| Compound | Case | Functional | Remark | Transition level below conduction band (0/-1) [eV] | Transition level below conduction band (-1/-2) [eV] | Transition level above valence band (0/-1) [eV] | Transition level above valence band (-1/-2) [eV] |
|---|---|---|---|---|---|---|---|
| interstitial O in amorphous InGaZnO4 of low density (4.75 g/cm³) | at a site where it rests at charge 0 as a peroxide ion, with O bonded to In at 2.17 Å, In at 2.25 Å, and O bonded to Zn at 2.09 Å, In at 2.16 Å | DD-PBE0 | a learned potential made the glass; not checked against measurements, and a related check on crystals missed; a single hole may be bound too weakly; one site in one model; includes a lasting rearrangement of the glass | 1.01 | 2.17 | 3.30 | 2.15 |